bulk ZnSe (F-43m) in which Li substitutes for 6.25% of the Zn (N_Li = 1.4×10²¹ cm⁻³), periodically repeated neutral dopants, lattice constants fixed at the undoped r2SCAN values, no SOC by HSE06 on r²SCAN geometries (remark: this method missed its lab check) → rigid-band blue shift of the absorption edge of the undoped host at the same hole density 0.441 eV, optical effective mass of the undoped host at the same hole concentration in the rigid-band approximation 0.693 m_0, unscreened plasma frequency ħω_p (rigid-band model of the undoped host, same hole density) 1.65 eV
P-4m2 phase of GaAlAs2 in which sulfur substitutes for 6.25% of the arsenic atoms (1.4×10²¹ dopants per cm³), chemically ordered alloy, periodic neutral impurities, r2SCAN lattice of the undoped host, spin-orbit coupling neglected by HSE06 on r²SCAN geometries (remark: this method missed its lab check; the sampled k-points may miss some valleys) → increase in the optical gap ΔEg,opt (undoped host, equal electron density in jellium) 0.457 eV, optical mass of the pristine host at the same free-electron density with compensating jellium 0.354 m_0, unscreened plasma frequency of the undoped host with the same number of electrons in a jellium background 2.31 eV
GaAlAs2 (P-4m2) with Zn on 6.25% of the Al sites (6.8×10²⁰ cm⁻³), ordered alloy, periodic array of neutral dopants, at the undoped r2SCAN lattice, no spin-orbit coupling by HSE06 on r²SCAN geometries (remark: this method missed its lab check) → absorption-edge blueshift 0.174 eV, m*h,opt 0.470 m_0, plasma energy Ep without background dielectric screening 1.42 eV
ZnSe (F-43m) with Al replacing 3.12% of the Zn atoms (6.9×10²⁰ cm⁻³), periodically repeated neutral dopants, lattice constants fixed at the undoped r2SCAN values, no SOC by DFT (r2SCAN) (remark: the same calculation in HSE06 missed its lab check) → ΔEBM (pristine host, rigid-band model, equal electron density) 1.286 eV, electron optical mass (pristine host, rigid-band model, same carrier concentration) 0.390 m_0, unscreened plasma energy Ep for an equal density of conduction electrons in the frozen band structure of the undoped crystal 1.56 eV
CdTe (F-43m) with Br on 1.56% of the Te sites (2.3×10²⁰ cm⁻³), periodic array of neutral dopants, at the undoped r2SCAN+rVV10 lattice, no spin-orbit coupling by DFT (r2SCAN) (remark: the same calculation in HSE06 missed its lab check) → ΔEBM (pristine host, rigid-band model, equal electron density) 0.850 eV, electron optical mass (pristine host, rigid-band model, same carrier concentration) 0.275 m_0, unscreened plasma energy Ep for an equal density of conduction electrons in the frozen band structure of the undoped crystal 1.06 eV
CdTe (F-43m) with As on 3.12% of the Te sites (4.5×10²⁰ cm⁻³), periodic array of neutral dopants, at the undoped r2SCAN+rVV10 lattice, no spin-orbit coupling by TASK on r²SCAN geometries (remark: the same calculation in HSE06 missed its lab check) → absorption-edge blueshift 0.160 eV, m*h,opt 0.634 m_0, plasma energy Ep without background dielectric screening 0.991 eV
CdTe (F-43m) with P replacing 3.12% of the Te atoms (4.5×10²⁰ cm⁻³), ordered doping with neutral centers, lattice parameters constrained to undoped r2SCAN+rVV10 values, excluding spin-orbit coupling by LAK on r²SCAN geometries (remark: the same calculation in HSE06 missed its lab check) → rigid-band blue shift of the absorption edge of the undoped host at the same hole density 0.250 eV, optical effective mass of the undoped host at the same hole concentration in the rigid-band approximation 0.619 m_0, unscreened plasma frequency ħω_p (rigid-band model of the undoped host, same hole density) 1.00 eV
InN:S (P6₃mc) with [S] = 8.9×10²⁰ cm⁻³ (2.78% of N sites), periodically repeated neutral dopants, lattice constants fixed at the undoped r2SCAN values, no SOC by DFT (r2SCAN) (remark: the same calculation in HSE06 missed its lab check) → ΔEBM (pristine host, rigid-band model, equal electron density) 1.741 eV, electron optical mass (pristine host, rigid-band model, same carrier concentration) 0.426 m_0, unscreened plasma energy Ep for an equal density of conduction electrons in the frozen band structure of the undoped crystal 1.70 eV
GaSb (F-43m) with Te replacing 3.12% of the Sb atoms (5.5×10²⁰ cm⁻³), ordered doping with neutral centers, lattice parameters constrained to undoped r2SCAN+rVV10 values, excluding spin-orbit coupling by LAK on r²SCAN geometries (remark: the same calculation in HSE06 missed its lab check; the sampled k-points may miss some valleys) → increase in the optical gap ΔEg,opt (undoped host, equal electron density in jellium) 0.494 eV, optical mass of the pristine host at the same free-electron density with compensating jellium 0.178 m_0, unscreened plasma frequency of the undoped host with the same number of electrons in a jellium background 2.06 eV
P-4m2 phase of GaAlAs2 in which tellurium substitutes for 6.25% of the arsenic atoms (1.4×10²¹ dopants per cm³), chemically ordered alloy, periodic neutral impurities, r2SCAN lattice of the undoped host, spin-orbit coupling neglected by HSE06 on r²SCAN geometries (remark: this method missed its lab check; the sampled k-points may miss some valleys) → increase in the optical gap ΔEg,opt (undoped host, equal electron density in jellium) 0.457 eV, optical mass of the pristine host at the same free-electron density with compensating jellium 0.354 m_0, unscreened plasma frequency of the undoped host with the same number of electrons in a jellium background 2.31 eV